According to TASK, W-on-Zn substitutional defect near the amorphous Al₂O₃/amorphous InGaZn₄O₇ heterointerface (a-Al₂O₃ side of interface 1, d = 0.0 Å) (remark: one site in one model; one charge is only metastable; the same calculation in HSE06 missed its lab check) has a Fermi level above the amorphous InGaZn₄O₇ VBM at which charge states +2 and +1 have equal formation energy of 2.64 eV and a Fermi level above the amorphous InGaZn₄O₇ VBM at which charge states +1 and 0 have equal formation energy of 2.64 eV. According to TASK, an O vacancy with added NH near the interface of amorphous HfO2 on amorphous InGaZn4O7 (0.6 Å into the amorphous InGaZn4O7 from interface 1) (remark: one site in one model; a metastable level in HSE06; the passivant doesn't stay bonded at the defect; includes a wider rearrangement of the stack; an unsure charge correction; the same calculation in HSE06 missed its lab check) has a Fermi level above the amorphous InGaZn₄O₇ VBM at which charge states +5 and +4 have equal formation energy of 1.14 eV.